Si2NCl5 (P21/c), (011) surface, ending in Cl over Cl, Cl, Cl and Si2Cl, from the bulk band edges | hybrid DFT (HSE06) | electron affinity: 1.70 eV
MgCdSi2As4 (I-4, #82), (001) surface, terminated by half a plane of As, with CdSi beneath, from the bulk band edges | DFT (r2SCAN) | electron affinity: 3.94 eV
CuCrP2S6 (P21/c, #14), (001) surface, terminated by 6 S, with Cu beneath, from the bulk band edges | hybrid DFT (HSE06) | electron affinity: 4.42 eV
CoPO3F·3H2O (P-1), (101) surface, ending in 2 H (out of OH2) over O, FH, O (out of OH2) and OH, from the bulk band edges | hybrid DFT (HSE06) | electron affinity: 2.06 eV